Q: What does DFT (PBE) give for the (100) surface of tetragonal LaPdGa3 (I-4m2) (d_slab = 8.5 Å) (remark: doubtful: it includes the strain energy of another functional's geometry)?
A: The E_surf is 1.00 J/m2.

Task: estimate the DFT (PBE) result for the (110) surface of W (Im-3m) (11.3 Å film).
Answer: E_surf 3.31 J/m2
In the lab, W (Im-3m) shows a mean surface energy of 2.9 J/m².

Q: What does DFT (PBEsol) give for the (11-20) surface of rhombohedral ordered GaP0.6As0.4 (R3m) (d_slab = 5.9 Å)?
A: The ionization potential is 5.23 eV.

Task: estimate the DFT (r2SCAN) result for the (11-20) surface of KO3Cl phase II (d_slab = 11.4 Å).
Answer: electron affinity 0.89 eV

Q: What does DFT (r2SCAN) give for the (100) surface of Ti2SiGe3 (C2) (6.5 Å film) (remark: doubtful: it includes the strain energy of another functional's geometry)?
A: The E_surf is 1.55 J/m2.

Q: What does DFT (PBE) give for the (110) surface of cubic tantalum monoboride (TaB) (Fm-3m) (d_slab = 11.4 Å)?
A: The mean nearest-neighbour (NN) spacing is 2.256 angstrom, the geometric slab thickness excluding atomic radii is 9.835 angstrom and the minimum nearest-neighbour distance is 2.175 angstrom.

Q: What does DFT (PBE) give for Nb_{i}[0] in trigonal Ti3NbAl2C2 (P3m1) (supercell of 32 atoms)?
A: The largest displacement of a host atom is 3.336 angstrom.

Task: estimate the PET-OMAD-S+D3(BJ) (machine-learned potential) result for monoclinic Bi2SbAsSe3Te3 (Pm).
Answer: mean atomic volume 27.0 A^3/atom

Q: What does PET-OMAD-S+D3(BJ) (machine-learned potential) give for a sheet of LiBiCl4 (C2/m) (2 layers)?
A: The cleavage energy is 0.29 J/m2.

Task: estimate the WC result for the (11-20) surface of rhombohedral ordered GaAs0.8Sb0.2 (R3m) (d_slab = 6.1 Å) (remark: doubtful: it includes the strain energy of another functional's geometry).
Answer: E_surf 0.66 J/m2

Q: What does DFT (r2SCAN) give for a two-dimensional crystal of β-hafnium nitride iodide (1 ML)?
A: The calculated electronic band gap is 1.23 eV.

Task: estimate the rev-vdW-DF2 result for a two-dimensional crystal of β-zirconium chloronitride (layer count 2).
Answer: electron affinity 4.94 eV

Q: What does DFT (PBEsol) give for orthorhombic TaW3 (Cmmm)?
A: The minimum optical phonon frequency ω_min at the Γ point (imaginary modes negative) is 96.44 cm⁻¹.

Task: estimate the DFT (r2SCAN) result for V_{Sn}[0] (site 2 of 2) in trigonal Si3GeSn2 (P3m1) (24-atom host supercell, chemical potentials taken from the elemental phases).
Answer: defect formation enthalpy ΔH_f 0.09 eV

Task: estimate the DFT (r2SCAN) result for the (11-20) surface of MnCo (P-6m2) (8.5 Å film) (remark: doubtful).
Answer: near-Fermi-level density of states (DOS, window half-width ≈ 0.2 eV) 1.788 states/eV per atom

Q: What does DFT (PBEsol) give for orthorhombic ordered Mo0.5W0.5Si2 (Cmmm)?
A: The cell parameter a is 4.525 angstrom, the cell parameter along the b axis is 7.828 angstrom, the lattice parameter c is 4.527 angstrom, the D_calc is 8.120 g/cm³, the mean nearest-neighbour (NN) spacing is 2.594 angstrom and the minimum nearest-neighbour distance is 2.585 angstrom.